First-principles data

We ran DFT-HSE06 on Nb_Al in ordered In₀.₁₂₅Al₀.₈₇₅N (space group #8) (ordered alloy, Wyckoff position 4b, coordinated by 4 N at an average distance of 1.90 Å) and found that its nearest-neighbor Nb-N distance (charge state +2) is 1.92 Å, its off-center distance of the Nb dopant, charge state +2 is 0.05 Å, its nearest-neighbor Nb-N distance (charge state +1) is 1.97 Å, its off-center distance of the Nb dopant, charge state +1 is 0.13 Å, its nearest-neighbor Nb-N distance (charge state 0) is 2.07 Å and its off-center distance of the Nb dopant, charge state 0 is 0.25 Å.